The reaction Te-O + H2O → Te-OH + H-O of one molecule with one Te-O bond in amorphous TeO2 network (local geometry of one site selected for a low transition state: Te–O 2.11 Å, Te–O–Te 125°, 4 O nearest neighbours at the attacked Te, 2 Te at the leaving O) was studied in PBE0-D3(BJ) on r2SCAN+rVV10 geometries (remark: not checked against measurements; a learned potential made the glass), where its pre-reaction complex (PRC) formation energy from the free gas molecule and the empty glass host equals -0.52 eV.
Within DD-RSH-CAM, manganese at the aluminum position (Mn_Al) in Al4Sb3As (P-43m) (chemically ordered alloy) (remark: this method missed its lab check) is found to have a highest stable defect charge state of 0.00 e and a minimum stable charge q_min of -1 e.
Vanadium at the indium position in ZnInGaO4 (R3m) (ordered model, q = +1, 1 unpaired electron(s), no phonon–free-carrier scattering, 1×10²⁰ cm⁻³ defects, direction-averaged) was studied in r2SCAN + T-matrix and Boltzmann transport (remark: this method missed its lab check on dopants that give free carriers; the defect's scattering is probably a little low; leaves out scattering by the defect's spin or reorientation; the change in the bonds probably reaches beyond the atoms calculated; the real, disordered material conducts heat much less well), where its lattice thermal conductivity κ_L at 200 K equals 32.5 W/(m K), its lattice thermal conductivity κ_L at 400 K equals 14.7 W/(m K) and its lattice thermal conductivity κ_L at 600 K equals 9.53 W/(m K).
HCl + In(OH)2(NHInCl2(H2O))(H2O) → In(OH)2(NH2)(H2O) + InCl3(H2O) in aqueous solution (undissociated species, c = 1 mol/L, pure H2O as implicit solvent only) was studied in PBE0-D3(BJ)/SMD//B3LYP-D4 (remark: checked against only a few measurements), where its Δ_rG(25 °C) equals -68.2 kJ mol⁻¹.